formula; system; functional; remark; result
alpha-Si3N4; N-site As (As_N), 6c site, 3-fold coordinated by silicon, average site–Si distance 1.73 Å; G0W0 from r2SCAN + r2SCAN relaxation energies; "the host's gap may be too narrow; not converged with the cell's size; not checked against measurements"; "(+2/+1) defect level above the top of the valence band 1.22 eV; (+1/0) defect level above the top of the valence band 1.47 eV; (0/-2) defect level above the top of the valence band 5.35 eV"
baddeleyite-type HfO2; Hf-site Ir (Ir_Hf), spin state with total moment 0 μB for defect charge +1 and 1 μB for defect charge 0; HISS; "the spin is unsure; this method missed its lab check"; "(+1/0) defect level above the top of the valence band 1.94 eV; (+1/0) defect level below the bottom of the conduction band 4.64 eV"
4H-SiC; C-site Cl (Cl_C), hexagonal C site, spin moment 1 μB in charge state 0 and 0 μB in charge state -1; r²SCAN; this method missed its lab check; "(0/-1) defect level above the top of the valence band 2.41 eV; (0/-1) defect level below the bottom of the conduction band 0.20 eV"
bixbyite In2O3; In-site Ta (Ta_In), 24d Wyckoff site with 6 oxygen neighbors, average site–O distance 2.19 Å; r2SCAN with HSE06 band edges + a hydrogenic model with r2SCAN's band mass; "spin-orbit coupling matters here, and is left out; less sure for a partly filled d or f shell; the host's gap may be too narrow"; "(+2/+1) defect level above the top of the valence band 2.50 eV; (+2/+1) defect level below the bottom of the conduction band 0.10 eV; (+1/0) defect level above the top of the valence band 2.58 eV; (+1/0) defect level below the bottom of the conduction band 0.03 eV"
monoclinic ZrO2; Zr-site W (W_Zr); HSE06; "spin-orbit coupling matters here, and is left out; less sure for a partly filled d or f shell; the host's gap may be too narrow"; "(+2/+1) defect level above the top of the valence band 2.97 eV; (+2/+1) defect level below the bottom of the conduction band 2.30 eV; (+1/0) defect level above the top of the valence band 3.55 eV; (+1/0) defect level below the bottom of the conduction band 1.71 eV; (0/-1) defect level above the top of the valence band 5.15 eV; (0/-1) defect level below the bottom of the conduction band 0.12 eV"
substitutional P on one Se site with an adjacent Se vacancy on the opposite side of free-standing monolayer 2H-WSe2; -; HSE06; such values missed their lab check; "(+1/0) defect level above the top of the valence band 0.10 eV; (+1/0) defect level below the bottom of the conduction band 1.97 eV; charge-state transition energy E(+1/0) on the absolute vacuum scale -5.37 eV; (0/-1) defect level above the top of the valence band 0.83 eV; (0/-1) defect level below the bottom of the conduction band 1.25 eV; charge-state transition energy E(0/-1) on the absolute vacuum scale -4.65 eV"
Si; Ag-H pair (Ag_Si–H_i), spin state with total moment 1 μB for defect charge -1 and 0 μB for defect charge -2; HSE06; "one charge would lose its carrier to a band; this level is far from its measurements"; "(-1/-2) defect level above the top of the valence band 1.14 eV; (-1/-2) defect level below the bottom of the conduction band 0.00 eV"
tin adatom on a free-standing trigonal-prismatic (2H) MoS2 monolayer; -; rev-vdW-DF2; such values missed their lab check; "(+2/+1) defect level above the top of the valence band -0.12 eV; (+2/+1) defect level below the bottom of the conduction band 1.85 eV; charge-state transition energy E(+2/+1) on the absolute vacuum scale -6.28 eV; (+1/0) defect level above the top of the valence band 0.93 eV; (+1/0) defect level below the bottom of the conduction band 0.79 eV; charge-state transition energy E(+1/0) on the absolute vacuum scale -5.23 eV"